Formula & Symmetry & System & Functional & Remark & Result \\
\hline
TaCeC$_2$ & No. 166 & - & r2SCAN & - & formation enthalpy -0.54 eV/atom \\
TiHfGe$_2$S$_2$ & No. 129 & - & r2SCAN & - & theoretical density 7.28 g/cm³; decomposition energy ΔE$_d$ (compound minus competing phases) 74 meV per atom; cohesive energy of the solid 5.19 eV/atom; N(E$_F$) 0.22 per eV per atom \\
Hg$_2$Rh$_4$Hf$_3$ & No. 139 & - & r²SCAN+rVV10 & - & magnetic moment 0.00 μB/atom \\
Li2PdH6 & Fm-3m & - & r²SCAN+rVV10 & - & magnetic moment 0.00 μB/atom \\
Cd$_2$HgCl$_6$ & No. 12 & - & HSE06 & - & calculated bandgap 3.92 eV \\
AlAs with 20% InAs, doped with 10^19 cm⁻³ Cd and 10^18.7 cm⁻³ Te, grown at 900 °C with anion share 0.85 & - & - & our DFT code (r²SCAN) & - & log10 of the free hole concentration p in cm⁻³ 17.86; common logarithm of the solubility per cubic centimeter 19.85; dopant chemical potential relative to saturation -0.0866 eV \\
Ta$_2$Ce$_3$Si$_3$ & No. 193 & - & PBE & - & maximum magnetic moment on an individual atom 0.25 Bohr magnetons; magnetisation μ$_{0M}$ 0.07 T; spin polarization ratio at the Fermi energy (absolute value) 33 %; ferromagnetic stabilization energy relative to the lowest competing magnetic order 1 meV per magnetic atom \\
Au/Pd(100) (ε = −2%, T = 285 K, F = 0.01 ML/s) & - & - & PBE & - & step-down diffusion barrier 0.483 eV \\
Fe$_2$NaO$_4$ & No. 2 & - & r²SCAN+U & - & formation enthalpy -1.58 eV/atom \\
Li3IrF6 & R3 & - & r2SCAN & - & atomic volume 10.1 Å³ per atom \\
Rb$_3$MoO$_5$H & No. 5 & - & r2SCAN & - & stabilisation energy of the self-trapped hole relative to the delocalised hole 0.84 eV; hole polaron level above the VBM 1.87 eV \\
Zn2SiSb2I2 & P-4m2 & - & r²SCAN+D4 & - & atomic volume 31.5 Å³ per atom \\
Au dissolved in Cu at 350°C under −0.9 GPa & - & - & our DFT code (LDA) & positive pressure is hydrostatic tension & relaxation volume of the impurity atom 6.80 Å³; attempt frequency 2.70 THz; activation energy of diffusion of the solute 2.15 eV; decimal logarithm of the solute diffusion coefficient in square centimetres per second -19.66 \\
Au1 N3 Zr5 & P4/mmm & - & PBE & - & formation enthalpy -1.30 eV/atom \\
Cu$_2$Ir$_3$Ac & No. 191 & - & PBE & - & atomic volume 17.5 Å³ per atom \\
Al$_2$Ga$_2$SeS$_5$ & No. 7 & - & optB86b-vdW & - & theoretical density 3.25 g/cm³; decomposition energy ΔE$_d$ (compound minus competing phases) 28 meV per atom \\
TlPd$_3$ & No. 166 & H$_\text{i}$ & r2SCAN & - & H binding energy (one added atom) 0.52 eV; ΔV$_{rel}$(H_i) 2.2 Å³; net cell magnetic moment change ΔM for one added H atom 0.00 Bohr magnetons \\
Os3Ir/Os(0001), 400 °C, 100 Pa & - & - & VASP (RPBE) & counted from water less hydrogen & ΔE_O 0.03 eV \\
RhBa$_2$ & No. 63 & - & PBE & - & theoretical density 5.12 g/cm³; decomposition energy ΔE$_d$ (compound minus competing phases) 37 meV per atom; cohesive energy of the solid 3.27 eV/atom; N(E$_F$) 1.35 per eV per atom \\
Pt$_2$SrSi$_2$ & No. 129 & - & r2SCAN & - & formation enthalpy -0.98 eV/atom \\
CsRu2P2 & I4/mmm & - & r2SCAN & - & atomic volume 23.0 Å³ per atom \\
V$_2$Sr$_3$O$_8$ & No. 166 & - & r2SCAN & - & theoretical density 4.48 g/cm³; decomposition energy ΔE$_d$ (compound minus competing phases) -90 meV per atom; cohesive energy of the solid 6.01 eV/atom \\
Bi$_2$Ca$_2$Ba$_2$O & No. 139 & - & HSE06 & - & calculated direct gap E$_g$^dir 0.86 eV \\
Ra$_5$Cl$_2$F$_8$ & No. 160 & - & r2SCAN & - & formation enthalpy -3.80 eV/atom \\